triclinic ZnMnIn2Br6 (P1) / r2SCAN+U+rVV10 shifted to the HSE06 gap / direct absorption onset at α = 1 μm⁻¹ 4.07 eV / theoretical absorption edge offset above E_g 0.05 eV / direct absorption onset at α = 10 μm⁻¹ 4.20 eV / linear absorption coefficient (direct transitions, 589 nm) 0.00 per μm / ideal PCE at 0.5 μm absorber thickness (direct transitions only) 0.0 %